Crystal  Space group  Case  Method  Remark  Result
alpha-Al2O3  R-3c  Ga on Al's site next to interstitial H, net spin 0 μB at charge -1 and 1 μB at charge -2  HISS + one-dimensional multiphonon theory with HSE06 coupling  such values missed their lab check badly, and real capture can be far faster  direct MPE electron capture cross section at 300 K (initial charge -1) 9.3e-18 cm²
amorphous In-Ga-Zn-O (In:Ga:Zn = 10:1:1)  -  metal with a share of the trapped electrons at an O vacancy holding one H (charge -1; with two electrons trapped on metals)  r²SCAN  such values missed their lab check, which had only other elements; a learned potential made the glass; most sites may ionize in a larger cell; some sites aren't minima in HSE06; some sites include a lasting rearrangement of the glass; most sites are probably less stable than at charge +1  absolute value of C_Q(¹¹⁵In), averaged over 33 In-occupied sites 234 MHz; ¹¹⁵In C_Q magnitude (min. of 33 In sites) 95 MHz; max abs(C_Q) for ¹¹⁵In over 33 sites where that atom is In 481 MHz; site-to-site variation in the absolute ¹¹⁵In quadrupole coupling constant C_Q (1σ, 33 indium sites) 86 MHz; site-averaged magnitude of C_Q for ¹¹⁵In coordinated to 3 O (6 sites) 226 MHz; magnitude of the ¹¹⁵In quadrupole coupling constant C_Q (e²qQ/h), mean of 4 sites bonded to 3 O and 1 H 187 MHz
OH-terminated amorphous SiO2 (4.1 OH nm⁻²)  -  surface O atom (bonded to Si, and to Zn of the adsorbate; 0.4 Å below the adsorbate-free surface's top heavy atom; one of 2 alike) beside the adsorbed product of the step O-H* + O-Zn(OH)* → (O)2Zn* + H2O (earlier: ZnMe2 binds at O-H and loses Me as CH4, then H2O replaces the grafted group's Me with OH, releasing CH4), 0.69 nm⁻² coverage  r²SCAN on r²SCAN+rVV10 geometries  one small patch, and a learned potential made the glass; the surface is metastable, as it has a lower form; the product may have lower forms  net Bader charge of the oxygen atom in the ground state -1.42 e; final-state partial charge on O from Bader analysis, including the charge of the core hole -0.80 e
Al0.25Ga0.75N coherently grown on (0001)-oriented GaN  -  Ga atom (bonded to 4 N at 1.91 to 1.95 Å; 3.8 Å from the defect's centre; 1.0 Å into the GaN from the interface at the Ga face (0001) of GaN) at interstitial H (charge -1; 2.3 Å into the Al0.25Ga0.75N from the interface at the Ga face (0001) of GaN) in a stack  r²SCAN ΔSCF on HSE06 geometries  atoms' shifts narrowly missed their lab check; one small model of the interface; the alloy is an ordered stand-in  Ga 2p core-level shift (CLS) referenced to the same atom in the defect-free cell -0.43 eV
4H-SiC(11-20), clean before adsorbing 7.5 Br nm⁻²  -  reaction 1/2 Br2(g) → Br(surface), 1.07 nm² slab cell  RPBE//r²SCAN+rVV10  r2SCAN+rVV10 missed its lab check on metals  average reaction energy from zero to this coverage -1.13 eV; average reaction energy from 3.7 per nm² to this coverage -0.90 eV
monoclinic ZrO2  P21/c  Si on Zr's site next to interstitial H, charge 0, spin 1/2, about C1 symmetry, nucleus: Zr with 7 O at 2.04 to 2.27 Å, 3.37 Å from the atom with the most spin  r²SCAN on HSE06 geometries  this charge is never the stable one; the isotropic part lacks core polarization; in a test radical the isotropic part was over 25% off the all-electron value  b(⁹¹Zr) (axial hf coupling, A∥ = a + 2b) -1.07 MHz
gaseous Ru(CO)4(NMe3)  -  name: tetracarbonyl(trimethylamine)ruthenium  binary-encounter-Bethe (BEB) theory on G0W0 levels//ωB97X-D3(BJ)  not checked against measurements  electron-impact ionisation rate coefficient for Maxwellian electrons at kT = 2 eV 1.2e-15 m³/s; electron-impact ionisation rate coefficient for Maxwellian electrons at kT = 3 eV 7.1e-15 m³/s; electron-impact ionisation rate coefficient for Maxwellian electrons at kT = 5 eV 3.9e-14 m³/s; electron-impact ionisation rate coefficient for Maxwellian electrons at kT = 10 eV 2e-13 m³/s
Ru1 Si1  Pm-3m, cubic  Hf diffusion via vacancies, Si sublattice, paired with V_Si, rich limits at the elemental references or the onset of spontaneous vacancy formation, other compounds not considered  r²SCAN  this method missed its lab check; diffusion in real samples may be far faster  activation energy of diffusion with equilibrium vacancies, Ru-rich 3.98 eV; activation energy of diffusion with equilibrium vacancies, Si-rich 4.25 eV
Ge dangling bond back-bonded to three Ge atoms near the SiO2/Ge(001) interface  -  1.0 Å from interface 2 on the Ge side  HISS  one site in one model; the same calculation in HSE06 failed its lab check on Si and SiC  thermodynamic charge-state transition energy (0/-1) from the top of the germanium valence band 0.20 eV
aqueous-phase scission of the silicon–oxygen bond in Si(OH)F2-OSiH3 (a molecular model for SiO2) by HF  -  1 M etchant, 4 more waters treated explicitly, associative channel  LC-ωPBE-D3(BJ)/SMD//B3LYP-D4  this method missed its lab check; the change with temperature is unreliable  base-10 logarithm of the per-bond Eyring rate in s⁻¹ at 80 °C and an etchant concentration of 1 mol L⁻¹ 4.9
monoclinic HfO2  P21/c  N on O's site next to interstitial Cu, charge -1, spin 1/2, on the O site with 4 Hf at a mean 2.20 Å, about C1 symmetry, nucleus: Hf with 7 O at 2.09 to 2.24 Å and 1 Cu at 2.72 Å, 2.72 Å from the atom with the most spin  HSE  hardly checked against measurements for such a metal; this charge is never the stable one; the orbital term is left out, and may be large; the isotropic part lacks core polarization  A_iso(¹⁷⁷Hf) -3.71 MHz; ¹⁷⁷Hf dipolar HFC A_dip (A∥ = A_iso + 2A_dip) 3.77 MHz
oxygen vacancy (V_O) close to the interface between amorphous Y2O3 and amorphous SiO2  -  1.3 Å from interface 1 in a-SiO2, coordinated by 2 Si and 1 Y  HSE  one site in one model; includes a wider rearrangement of the stack; not converged with the cell's size; this method missed its lab check; includes rebonding  total mass-weighted displacement, +2/0 20.0 amu^½ Å
Au(111) slab, initially bare, with O surface coverage of 4.6 atoms per square nanometre  -  removal of one surface atom as Au(g), 0.87 nm² slab cell  rev-vdW-DF2//r²SCAN+rVV10  not checked against measurements; a rebuilt layer, which a real surface needn't reach; an upper bound  energy of removal at the most favourable site found, using surface ligands where any are needed 3.47 eV
interstitial F in amorphous In-Ga-Zn-O with an In:Ga:Zn atomic ratio of 4:1:1  -  averaged across sites  HSE06 (relaxed in HSE06)  a learned potential made the glass; not checked against measurements; a lower hop is often missed; one hop doesn't show how mobile it is  lowest single-hop migration barrier of F, charge -1 0.98 eV
the reactant complex of the gas-phase protolysis PtCl2(CO)2 + H2O2 → Pt(OOH)Cl(CO)2 + HCl  -  singlet  PBE0-D3(BJ)//ωB97X-D3(BJ)  not checked against measurements  relative enthalpy ΔH at 298 K (isolated reactants taken as zero) -26.0 kJ/mol
amorphous-phase Al2SiO5  -  reaction Al-O + H2 → Al-H + H-O of one molecule with one Al-O bond, single typical site: bond length 1.74 Å, Al under attack with 4 O neighbors, departing O with 3 Al neighbors and angles to the bond of 100° and 129°  PBE0-D3(BJ) on r²SCAN+rVV10 geometries  a learned potential made the glass  calculated Γ-point band gap of the cell before the molecule is introduced 6.47 eV; calculated cell bandgap at the Γ point with the molecule adjacent, prior to reaction 6.54 eV
SiH(CH3)3 on ruthenium(0001) with a Me-amd precoverage of 3.1 per nm²  -  1.59 nm² cell, Me-amd: N,N'-dimethylacetamidinate  rev-vdW-DF2  -  r(C–Si) within the adsorbate 1.88 angstrom; r(Si–H) within the adsorbate 1.50 angstrom
amorphous In-Ga-O with In:Ga = 1:5  -  O atom (bonded to 2 In and 2 Ga at 1.90 to 2.32 Å), defect-free, melt-quenched sample 4  r²SCAN  such values missed their lab check; a learned potential made the glass  C_Q(¹⁷O) 2.23 MHz; quadrupolar asymmetry parameter η_Q 0.70
bare GaN(10-10) surface  -  Sn atom (bonded to 4 N, and to N of the surface) of intact adsorbed Sn(NMe2)4, 1.01 nm⁻² coverage  HSE06 ΔSCF on r²SCAN+rVV10 geometries  its lab check passed, but had no case like this; its calibration, in a metal, may not carry over  Sn 3d5/2 binding energy (referenced to the vacuum level of the adsorbate-free surface, calibrated to one measured line) 491.61 eV
amorphous Ga-Zn oxide (Ga:Zn = 1:1)  -  O atom (of a hydroxyl; neighbours Ga at 1.88 Å (which has 4 O), Zn at 2.07 Å (5 O), Zn at 2.27 Å (5 O); H at 1.001 Å; 1.0 Å from the defect) at interstitial H (charge +1; as a hydroxyl; nearest metals Ga at 2.2 Å, Zn at 2.4 Å, Zn at 2.5 Å, Zn at 2.6 Å and Ga at 2.7 Å), 1 eV broadening, energy scale calibrated to ZnO's measured peak  r²SCAN with a full core hole  such values missed their lab check; a learned potential made the glass  photon energy at which the O K-edge absorption cross section first reaches 0.25 Mb 534.02 eV; spectral centroid E_c of the oxygen K-edge absorption in the range 528 to 548 eV 539.44 eV; E_peak of the O K-edge absorption (single peak) 537.7 eV
W on Ta's site in amorphous Ta39Al14N47  -  mean over sites  r²SCAN  not checked against measurements; a learned potential made the glass  substitutional energy with respect to bulk tungsten and bulk tantalum 1.63 eV
C_Si–H complex near the SiO2/Si(001) interface (model 3)  -  3.6 Å from interface 1 on the Si side  HSE  one site in one model; not checked against measurements  energy released on binding a free H atom, with the defect in charge state 0 both before and after 2.10 eV; H binding energy with respect to the isolated atom, Fermi energy at the valence-band edge of Si (positive if binding is favourable) 2.10 eV; H detachment energy to a free atom (electron chemical potential at Si midgap, positive if bound) 2.10 eV; BE relative to gas-phase atomic H (E_C − E_F = 0 in Si, positive = favorable binding) 2.38 eV
amorphous-phase Zn2SiO4  -  reaction Zn-O + NH3 → Zn-NH2 + H-O of one molecule with one Zn-O bond, at a typical 1.98 Å Zn–O bond (attacked Zn with CN = 4 to O, leaving O bound to 1 Si + 2 Zn, angles 100° and 121° to the bond), final state  r²SCAN+rVV10  a learned potential made the glass; other bonds change too; the attacked bond doesn't fully break  Zn···O separation of the attacked centre and the leaving atom 2.07 angstrom; Zn–N_mol distance at the attacked Zn 2.07 angstrom; distance between the N of the molecule and the transferred H 3.96 angstrom; distance d(O–H) between the leaving and transferred atoms 1.00 angstrom
hydroxylated (001) face of anatase-phase TiO2 bearing 4.7 terminal OH groups per square nanometer  -  I atom (bonded to Hf) of intact adsorbed HfI4, 0.78 nm⁻² coverage  PBEsol ΔSCF on r²SCAN+rVV10 geometries  not checked against measurements; the real surface's full reconstruction is left out  I 3d5/2 binding energy minus that of I bonded to Hf in gaseous HfI4 -1.80 eV